Calculated properties

compound, system, method, remark, "log10 of the reaction probability per collision from the gas (300 °C, if the layer doesn't block it)"
elementary step CH3CH2OH* → CH2CH2OH* + H* on F-covered Mo(110) with 10.7 preadsorbed F atoms per nm², cell cross-section 1.12 nm^2, harmonic transition-state theory on r²SCAN+rVV10//rev-vdW-DF2, "the same calculation in rev-vdW-DF2 missed its lab check on clean surfaces' barriers; the layer has a lower arrangement that the search missed; the layer rearranges into a higher form than its reference, and a lower one may exist; any barrier to entering the layer is left out", -0.9
reaction Ru(C6H6)(chd)* → Ru(chd)* + C6H6* on Ru(0001) precovered with 7.5 H per nm², "1.59 nm² cell, chd: 1,3-cyclohexadiene", harmonic transition-state theory on optB88-vdW//rev-vdW-DF2, "the same calculation in rev-vdW-DF2 missed its lab check on clean surfaces' barriers; the path may rise further; any barrier to entering the layer is left out; only an estimate, as no saddle converged; may be too fast, as any rise to the separated fragments isn't counted", -0.1